Computed values

Calculations on Ru substituting for W in 2H-WS2 (P63/mmc) (1 in 8) with SCAN (remark: doubtful: the moment doesn't fit the electron count, so bands are partly filled on this k-mesh) yield a net spin moment of the cell of 1.253 μB and a largest spin moment on one atom of 0.487 μB.